First-principles data

Crystal & Space group & System & Method & Remark & Result \\
\hline
WC & P-6m2 & Ni on C's site, rich limits set by the pure elements or spontaneous vacancies, ignoring other compounds & PBEsol on r2SCAN geometries & not checked against measurements & Ni impurity formation energy in the W-rich limit, referenced to bulk Ni 5.01 eV; Ni impurity formation energy in the C-rich limit, referenced to bulk Ni 5.50 eV \\
nickel monoaluminide & Pm3̄m, cubic & rhenium substitutional on nickel & r2SCAN + defect scattering theory & not checked against measurements & dilute-limit defect resistivity per at.% 9.49 μΩ cm per at.% \\
one Hf atom on free-standing monolayer h-BN with a six-atom hole (one ring) whose 6 rim atoms each carry one H & - & - & RPBE on r2SCAN+rVV10 geometries & not checked against measurements; a trap on the path costs more to leave; assumes that the spin changes freely & energy barrier for passing through the monolayer from the landing site 0.30 eV \\
clean (001)-oriented monoclinic HfO₂ surface & - & surface Hf atom (bonded to 4 O, and to 2 F of the adsorbate; 0.8 Å below the adsorbate-free surface's top heavy atom) beside reacted WF6 (split into F5OW (with O from the slab, on Hf) and F (on Hf)), surface coverage 0.95 nm⁻² & HSE06 ΔSCF on r2SCAN+rVV10 geometries & its lab check passed, but had no case like this; the surface is metastable, as it has a lower form; its calibration, in a metal, may not carry over; other products may be lower; less sure for a transition metal in a compound & hafnium 4f7/2 ionisation energy referred to the adsorbate-free surface's vacuum level after calibration against a single measured line 22.39 eV \\
CO₂ on Si(100)-(2×1) where every dimer carries one OH on one atom and one H on the other, the OH always on the same side of the row & - & coverage 0.85 per nm², reacted: 1 of its O on 1 Si, its C on 1 Si, inserted into a surface bond, and in the surface 1 Si-Si bond opened & HSE06-D3//r2SCAN+rVV10 & not checked against measurements; other products may be lower & reactive chemisorption energy, gas-phase reference (negative = exothermic) -0.61 eV \\
fragmentation of an isolated C₂F₃Cl molecule into CFCl⁻ and CF₂ upon electron attachment & - & parent molecule: chlorotrifluoroethylene & PBE0-D3(BJ)//ωB97X-D3(BJ) & not checked against measurements & thermodynamic threshold (T = 0 K) 2.70 eV \\
reaction Al(CH₃)* + H* → Al* + CH₄* on Al/Rh-terminated RhAl(110) & - & - & optB88-vdW//rev-vdW-DF2 & this method puts whole depositions too far uphill & Δ_rE for separately adsorbed species 0.66 eV \\
diamond-cubic Ge & Fd-3m & interstitial F next to interstitial H, in its lowest form at each charge & HSE06 & - & lowest eigenvalue of the elastic dipole tensor in charge state 0 (positive for lattice expansion) 7.5 eV; middle principal value of the elastic dipole tensor P_ij at q = 0 (positive = expands the crystal) 7.5 eV; P_1 in the 0 charge state (elastic dipole principal values ordered P_1 ≥ P_2 ≥ P_3, positive for dilatation of the crystal) 11.7 eV \\
outward diffusion of H at the Pd(111) surface & - & 1.7 H atoms/nm², from its most stable site up to 2.15 Å deep to that on the surface, no tunneling & rev-vdW-DF2 + harmonic transition-state theory & almost no barrier, so only a formal rate & log₁₀ k (T = 200 °C, k in s⁻¹) 12.7; log₁₀ k (T = 300 °C, k in s⁻¹) 12.7; log₁₀ k (T = 400 °C, k in s⁻¹) 12.8 \\
aqueous conversion of [Hf(C2H3O2)(OH)5]²⁻ (distorted pentagonal bipyramidal, singlet, ligand bound by 2 carboxyl O) to [Hf(C2H3O2)(OH)5(H2O)]²⁻ (pentagonal bipyramidal, singlet, ligand bound by 1 carboxyl O) & - & balanced by liquid water; ligand, in any protonation state: acetate & LC-ωPBE-D3(BJ)/SMD//B3LYP-D4 with no outer waters & not checked against measurements & standard free energy change ΔG° at 25 °C 29.5 kJ mol⁻¹ \\
the gas-phase dissociative ionization e⁻ + BaMe2 → BaMe + CH3⁺ + 2 e⁻ & - & - & PBE0-D3(BJ)//ωB97X-D3(BJ) & not checked against measurements & thermodynamic threshold (T = 0 K) 11.96 eV \\
dissociation of adsorbed SiCl₄ into adsorbed SiCl₃ and Cl on O-covered, Si-terminated tetragonal MoSi₂(112) (12.1 O nm⁻²) & - & supercell area of 1.24 nm² & r2SCAN+rVV10//rev-vdW-DF2 & the same calculation in rev-vdW-DF2 missed its lab check on clean surfaces' barriers; the surface itself rearranges; the layer rearranges into a lower form than its reference; the layer has a lower arrangement that the search missed; may include a further rebuilding of the surface & activation barrier for the back reaction starting from separately adsorbed products 1.81 eV \\
gas-phase dissociative electron attachment e⁻ + InMe(iBu) → InMe⁻ + iBu & - & - & CCSD(T)//ωB97X-D3(BJ) & not checked against measurements & thermodynamic threshold (T = 0 K) 0.79 eV \\
the reaction Mo((CH3)3CN)2(N(CH3)2)2(g) + 3/4 NH3(g) → Mo(s) + 5/2 CH3C(CH3)NH(g) + 2 HN(CH3)2(g) + 1/4 CH3CN(g) & - & - & ωB97M(2) with measured sublimation enthalpies & the same calculation in ωB97M-V missed its lab check & ΔH_r at 298 K 1.27 eV \\
Mo + Ba system (two neutral atoms in free space) & - & lowest electronic state obtained, classical binary collision, repulsive part of the potential only, energy in the centre-of-mass frame & scalar-relativistic PBE0 & not checked against measurements & momentum-transfer cross section at 100 eV 5.48 Å²; momentum-transfer cross section at 300 eV 3.54 Å²; momentum-transfer cross section at 1000 eV 1.96 Å²; momentum-transfer cross section at 3000 eV 1.06 Å² \\
dissociation of Al(CH₃CH(CH₂)CH₃)3Cl* into Al(CH₃CH(CH₂)CH₃)2Cl* and CH₃CH(CH₂)CH₃* on Al-terminated RuAl(100) & - & - & optB88-vdW//rev-vdW-DF2 & the same calculation in rev-vdW-DF2 missed its lab check; only an estimate, as no saddle converged & activation energy from the adsorbed reactant 0.79 eV \\
interstitial Cu in amorphous Ru₅₀Zr₅₀ & - & relaxed from the largest voids, site-averaged & r²SCAN & a learned potential made the glass & Bader effective charge of Cu at its stable site, positive for electron loss -0.73 e; Bader atomic volume of Cu in the relaxed resting position 15.9 Å^3; local magnetic moment of Cu in the relaxed position 0.0 Bohr magnetons; first-neighbour distance of the Cu atom at its local energy minimum 2.51 Å \\
BaAg₅ & P6/mmm, hexagonal & - & HSE06 & not checked against measurements & S_F, summed over both spins 21.0 Å⁻²; average Fermi velocity 8.90 ×10⁵ m/s; N(E_F) 0.523 states/(eV atom) \\
gaseous CHBr3 & - & name: tribromomethane & ωB97M-V without VV10//ωB97X-D3(BJ) & - & electric dipole moment 0.84 D; isotropic static electronic polarizability 11.7 Å^3 \\
Ge-doped t-ZrO₂ (P42/nmc) at 12.5% of cation sites, with dopants filling successive neighbouring cation planes perpendicular to the polar-phase c axis & - & fully relaxed Zr₂₈Ge₄O₆₄ supercell & r2SCAN+rVV10 & - & CN_eff(Ge) 4.0; average bond length of Ge 1.786 Å; CN_eff(Zr) 6.6; average bond length of Zr 2.148 Å; CN_eff(O) 2.8; average bond length of O 2.066 Å \\
C54-titanium disilicide & - & hydrogen interstitial defect, at the global minimum of its migration energy profile & RPBE & a rival form or path lies close; not checked against measurements & defect relaxation volume 2.4 Å^3 \\
SiCl₃ on α-cristobalite SiO₂(101) with 4.9 single silanols per nm² & - & non-dissociative adsorption, θ = 0.61 nm⁻² & r2SCAN+rVV10 & - & deformation energy of the substrate 0.08 eV; deformation energy of the adsorbate 0.02 eV; interaction energy of the deformed adsorbate and surface -0.58 eV; ΔE_c,nl on adsorption (nonlocal dispersion term) -0.26 eV; ΔZPVE upon adsorption 0.01 eV; top harmonic vibrational wavenumber of the adsorbate 576 cm^-1 \\
Mo/N-terminated β-Mo₂N(001) with adsorbed CH₃C(CH₂)CH₃ & - & - & optB88-vdW//rev-vdW-DF2 & the same calculation in rev-vdW-DF2 missed its lab check & ΔE_ads (negative for stable adsorption) -1.44 eV; formation energy relative to CH₄(g) and H₂(g) 1.83 eV \\
Y₂Si₂O₇ in non-crystalline form & - & reaction Si-O + H2O → Si-OH + H-O of one molecule with one Si-O bond, at one 1.57 Å bond chosen for a low-energy saddle point, where the Si under attack has 4 O neighbours and the leaving O has 1 Si and 1 Y, its other bond lying at 139° to this one & PBE0-D3(BJ) on r2SCAN+rVV10 geometries & the same calculation in r2SCAN+rVV10 missed its lab check on reaction energies; a learned potential made the glass; other bonds change too; the search is unsure in glasses with a metal; the attacked bond doesn't fully break; includes a lasting rearrangement of the glass & ΔE_rxn (vs. free molecule + empty glass, negative = favourable) -0.49 eV \\